Computed values

When IrAu (P-6m2) is calculated with DFT-PBEsol, the Drude plasma energy (along c) is 6.218 eV, the resistivity times mean free path, ρλ (mean over directions) is 6.138 10⁻¹⁶ Ω m², the resistivity times mean free path, ρλ (in the basal plane) is 6.884 10⁻¹⁶ Ω m² and the resistivity times mean free path, ρλ (along c) is 5.044 10⁻¹⁶ Ω m². We ran DFT-PBEsol on D022 TiAl3 (I4/mmm) (remark: doubtful) and found that its Drude plasma energy (along c) is 4.037 eV. We ran DFT-PBEsol on LaAl2Ge2 (P-3m1) (remark: doubtful) and found that its Drude plasma energy (along c) is 2.062 eV and its resistivity times mean free path, ρλ (along c) is 60.55 10⁻¹⁶ Ω m². When TiNbB (P3m1) is calculated with DFT-r2SCAN (remark: doubtful), the Drude plasma energy (along c) is 2.046 eV. We ran DFT-PBEsol on HfZrBSi (P4/mmm) (cell parameters taken from HfZrCSi) (remark: doubtful) and found that its Drude plasma energy (along c) is 5.649 eV. When rhombohedral Sb (R-3m) (at 2 GPa) is calculated with DFT-PBEsol, the Drude plasma energy (along c) is 2.127 eV. When PtAl4 (I4/mmm) is calculated with DFT-r2SCAN (remark: doubtful), the Drude plasma energy (along c) is 5.697 eV and the resistivity times mean free path, ρλ (along c) is 16.59 10⁻¹⁶ Ω m².